compound & symmetry & system & functional & remark & result \\
\hline
YHfPd4Al2 & P-6m2 & - & PBEsol with spin–orbit coupling & - & Tc with μ* = 0.10 0.35 K; Tc with μ* = 0.16 0.00 K \\
SrTaAsO6 & P312 & - & r2SCAN & - & ε(0) 14 \\
BaCu$_{2}$SnS$_{4}$ & C2 & - & r2SCAN & - & frequency of the highest polar LO mode 376 cm⁻¹ \\
K$_{4}$RuO$_{5}$ & C2 & - & r2SCAN & has imaginary modes; without LO-TO splitting & highest-frequency Γ mode without LO–TO splitting 764 cm⁻¹ \\
Zr$_{3}$N$_{4}$ & R$\bar{3}$m & temp. 300 K & r2SCAN & - & κ$_{lat}$ 5.0 W/m·K; isotopically pure lattice thermal conductivity 5.1 W/m·K; lattice thermal conductivity at a grain size of 100 nm 4.0 W/m·K; lattice thermal diffusivity 2.0 mm²/s; C$_{V}$ per unit volume 2.53 MJ/(m³ K); mode-heat-capacity-weighted average anharmonic linewidth as a percentage of frequency 5.1 \\
ClHoMoO₄ & C2/m, monoclinic & T = 300 K & r2SCAN & - & 3rd-order/2nd-order force ratio in percent for thermal displacements with classical statistics 14; percentage contribution of four-phonon processes to the scattering of heat-carrying phonons 20; tunnelling contribution as a percentage of thermal conductivity 18 \\
Ca2ZnBiSb & Cmc21 & - & r2SCAN+rVV10 and r2SCAN & - & maximum thickness-shear-mode (TSM) coupling coefficient k² 12.3 %; maximum effective transverse piezoelectric stress constant of a clamped thin film 1.07 C m⁻²; maximum energy harvesting figure of merit 4.3 GPa \\
MgIn$_{2}$VO$_{6}$ & P1 & - & r2SCAN+U & - & rms vibrational amplitude of V in the a direction at 298 K 0.062 angstrom; √⟨u_b²⟩ of V at 298 K 0.060 angstrom; V c-axis RMS displacement at 298 K 0.064 angstrom; rms vibrational amplitude of O in the a direction at 298 K 0.071 angstrom; √⟨u_b²⟩ of O at 298 K 0.073 angstrom; O c-axis RMS displacement at 298 K 0.077 angstrom \\
CuHg$_{2}$AlSe$_{4}$ & I$\bar{4}$ & - & r2SCAN+rVV10 & - & formation energy -0.5 eV per atom \\
C$_{5}$H$_{5}$ClCuN$_{2}$O$_{3}$ & C2/c & - & r2SCAN+rVV10 & - & upper limit of the phonon spectrum 3556 cm⁻¹; zone-center wavenumber ν$_{LO}$ of the highest longitudinal mode 3556 cm⁻¹; arithmetic mean of the phonon frequencies 950 cm⁻¹; Debye temperature from the first moment of the phonon density of states 1823 K; largest phonon DOS gap 1466 cm⁻¹; vibrational zero-point energy 176.7 meV atom⁻¹ \\
C$_{6}$H$_{4}$CuN$_{6}$O$_{2}$ & P2$_{1}$/m & - & r2SCAN+rVV10 & - & upper limit of the phonon spectrum 3244 cm⁻¹; arithmetic mean of the phonon frequencies 925 cm⁻¹; Debye temperature from the first moment of the phonon density of states 1774 K; largest phonon DOS gap 1577 cm⁻¹; vibrational zero-point energy 172.0 meV atom⁻¹; specific heat at constant volume at 298 K 0.807 J/g·K \\
Mg$_{2}$ZnO$_{3}$ & Cmc2$_{1}$ & temp. 300 K & r2SCAN & - & κ$_{lat}$ 30 W/m·K; isotopically pure lattice thermal conductivity 31 W/m·K; lattice thermal conductivity at a grain size of 100 nm 15 W/m·K; lattice thermal diffusivity 11 mm²/s; C$_{V}$ per unit volume 2.63 MJ/(m³ K); mode-heat-capacity-weighted average anharmonic linewidth as a percentage of frequency 0.69 \\
Cu$_{3}$AsSe$_{3}$S & Cm & - & HSE06 with spin–orbit coupling & - & carrier concentration n = p in the undoped material at 300 K 1.1e+19 cm^-3; carrier concentration n = p in the undoped material at 600 K 3.2e+19 cm^-3; carrier concentration n = p in the undoped material at 900 K 7e+19 cm^-3 \\
SmCuPb & P6$_{3}$mc & conduction electrons & r2SCAN with spin–orbit coupling & The undoped crystal's own electrons and holes change the coefficient by 10 μV/K or more up to 10²¹ per cm³ at 300 K, up to 10²¹ at 600 K and up to 10²¹ at 900 K, and the second set's often at heavier doping and lower temperature too. Those values hang on the overlap, and on giving electrons and holes the same relaxation time. r2SCAN can close a real gap. In the DFT code and without spin-orbit coupling, HSE06 gives these bands no gap & 300 K Seebeck coefficient when doped to 1e+18 carriers per cubic centimeter -20 μV K⁻¹; 300 K Seebeck coefficient when doped to 1e+19 carriers per cubic centimeter -20 μV K⁻¹; 300 K Seebeck coefficient when doped to 1e+20 carriers per cubic centimeter -21 μV K⁻¹; 300 K Seebeck coefficient when doped to 1e+21 carriers per cubic centimeter -21 μV K⁻¹ \\
CdI2-type HfSe$_{2}$ & - & conduction electrons & HSE06 with spin–orbit coupling & - & 900 K Seebeck coefficient when doped to 1e+18 carriers per cubic centimeter -548 μV K⁻¹; 900 K Seebeck coefficient when doped to 1e+19 carriers per cubic centimeter -532 μV K⁻¹; 900 K Seebeck coefficient when doped to 1e+20 carriers per cubic centimeter -339 μV K⁻¹; 900 K Seebeck coefficient when doped to 1e+21 carriers per cubic centimeter -154 μV K⁻¹ \\
PbCuAsO$_{4}$ & P$\bar{1}$ & - & r2SCAN & - & mean onsite force constant of the lead atoms 100 N/m; mean onsite force constant of the copper atoms 179 N/m; mean onsite force constant of the arsenic atoms 732 N/m; mean onsite force constant of the oxygen atoms 248 N/m \\
LaInO3 & P63cm & - & r2SCAN & - & centre wavenumber of the strongest Raman band 584 cm⁻¹; area % of the strongest Raman peak 27; scattering efficiency of the most intense Raman band 160 ×10⁻⁹ per cm per sr; summed Raman efficiency ΣS_i (all peaks) 580 ×10⁻⁹ per cm per sr; average electronic contribution to the dielectric constant 4.18 \\
WSe$_{2}$ & P6$_{3}$mc & temp. 300 K & r2SCAN+rVV10 & - & κ$_{L}$ along a in a single 100 nm grain 23 W/m·K; b-axis κ$_{ph}$ within one 100 nm crystallite 23 W/m·K; lattice thermal conductivity along the c axis within a single 100 nm grain 0.52 W/m·K \\
CaNiIn$_{2}$ & Cmcm & - & r2SCAN & - & ħω_ph at 50% of cumulative ρ(77 K) 11 meV \\
ordered Mg$_{0.25}$Hg$_{0.75}$Te & I$\bar{4}$2m & - & r2SCAN+rVV10 & - & NN Mg–Te separation 2.78 angstrom; NN Hg–Te separation 2.83 angstrom \\
CdS & Pmmn & at 300 K & r2SCAN+rVV10 & - & κ$_{L}$ along a in a single 100 nm grain 2.3 W/m·K; b-axis κ$_{ph}$ within one 100 nm crystallite 1.4 W/m·K; lattice thermal conductivity along the c axis within a single 100 nm grain 0.93 W/m·K \\
ErBi$_{2}$O$_{4}$Cl & P4/mmm & temp. 300 K & r2SCAN & - & median velocity of phonons carrying heat along the worst-conducting direction 1.2 km s⁻¹; median lifetime of phonons carrying heat along the worst-conducting direction 24 ps \\
BiNiO$_{3}$ & P$\bar{1}$ & - & r2SCAN+U & - & vibrational Helmholtz energy A$_{vib}$ at 50 K 57 meV atom⁻¹; vibrational Helmholtz energy A$_{vib}$ at 100 K 55 meV atom⁻¹; vibrational Helmholtz energy A$_{vib}$ at 200 K 44 meV atom⁻¹; vibrational Helmholtz energy A$_{vib}$ at 298 K 25 meV atom⁻¹; vibrational Helmholtz energy A$_{vib}$ at 600 K -70 meV atom⁻¹; vibrational Helmholtz energy A$_{vib}$ at 1000 K -254 meV atom⁻¹ \\
La$_{2}$Hf$_{2}$O$_{7}$ & Cmc2$_{1}$ & p-type transport & r2SCAN with spin–orbit coupling & The holes are so heavy that they may hop rather than move in bands, which the calculation assumes & 900 K Seebeck coefficient when doped to 1e+18 carriers per cubic centimeter 842 μV K⁻¹; 900 K Seebeck coefficient when doped to 1e+19 carriers per cubic centimeter 644 μV K⁻¹; 900 K Seebeck coefficient when doped to 1e+20 carriers per cubic centimeter 446 μV K⁻¹; 900 K Seebeck coefficient when doped to 1e+21 carriers per cubic centimeter 250 μV K⁻¹ \\